Calculated properties

zirconium nitride (ZrN), (10-10) film, about 8 Å thick
functional: r2SCAN+rVV10
near-Fermi-level density of states (DOS, window half-width ≈ 0.2 eV): 0.360 states/eV per atom

ordered In<sub>0.5</sub>Ga<sub>0.5</sub>Sb (010) surface (Cm), 8.6 Å film
functional: DFT-PBEsol
remark: doubtful
near-Fermi-level density of states (DOS, window half-width ≈ 0.2 eV): 0.343 states/eV per atom

ZrNbZn2 (Amm2), (010) surface, 4.7 Å film
functional: optB88-vdW
near-Fermi-level density of states (DOS, window half-width ≈ 0.2 eV): 0.738 states/eV per atom

CoNiAl2 (Pmc21)
functional: DFT-PBEsol
near-Fermi-level density of states (DOS, window half-width ≈ 0.2 eV): 0.648 states/eV per atom

B2 RhY (110) surface, 14.4 Å film
functional: rev-vdW-DF2
near-Fermi-level density of states (DOS, window half-width ≈ 0.2 eV): 0.652 states/eV per atom

rutile chromium dioxide (P4<sub>2</sub>/mnm)
functional: DFT-PBEsol
near-Fermi-level density of states (DOS, window half-width ≈ 0.2 eV): 0.255 states/eV per atom
spin polarization around the Fermi energy: 99.99 %
maximum local spin moment: 2.064 μB

ZrGe (Pnma), (100) surface, 7.0 Å film
functional: DFT-PBEsol
near-Fermi-level density of states (DOS, window half-width ≈ 0.2 eV): 0.532 states/eV per atom

Mo<sub>2</sub>Nb (0001) surface (P-3m1), 14.0 Å film
functional: revPBE
near-Fermi-level density of states (DOS, window half-width ≈ 0.2 eV): 0.815 states/eV per atom

nickel (Ni)
functional: AM05
near-Fermi-level density of states (DOS, window half-width ≈ 0.2 eV): 1.673 states/eV per atom
average v<sub>F</sub>: 2.851 10⁵ m/s
spin polarization around the Fermi energy: -80.17 %
maximum local spin moment: 0.656 μB
lab value: ordered moment 0.6 μB (fcc, for Ni, 0 K, neutron diffraction)

Hf5Zr (P-6m2), (11-20) surface, 6.3 Å film
functional: DFT-PBEsol
remark: doubtful
near-Fermi-level density of states (DOS, window half-width ≈ 0.2 eV): 1.036 states/eV per atom

titanium carbide (TiC), (001) film, about 13 Å thick
functional: DFT-PBE
near-Fermi-level density of states (DOS, window half-width ≈ 0.2 eV): 0.143 states/eV per atom

ordered CdS<sub>0.5</sub>Se<sub>0.5</sub> (11-20) surface (R-3m), 6.0 Å film
functional: DFT-PBE
remark: doubtful
near-Fermi-level density of states (DOS, window half-width ≈ 0.2 eV): 0.367 states/eV per atom

2H-VS2 (P63/mmc), sheet, 4 layers
functional: DFT (r2SCAN)
near-Fermi-level density of states (DOS, window half-width ≈ 0.2 eV): 0.134 states/eV per atom
spin polarization around the Fermi energy: -34.89 %
maximum local spin moment: 1.009 μB

tantalum nitride (TaN) (P-6m2), (11-20) slab, 5.8 Å film
functional: DFT-PBE
near-Fermi-level density of states (DOS, window half-width ≈ 0.2 eV): 0.596 states/eV per atom

titanium nitride (TiN)
functional: DFT-PBEsol
near-Fermi-level density of states (DOS, window half-width ≈ 0.2 eV): 0.419 states/eV per atom
average v<sub>F</sub>: 7.121 10⁵ m/s

SnC (Fm-3m), (001) surface, 4.7 Å film
functional: DFT-PBE
remark: doubtful
near-Fermi-level density of states (DOS, window half-width ≈ 0.2 eV): 0.655 states/eV per atom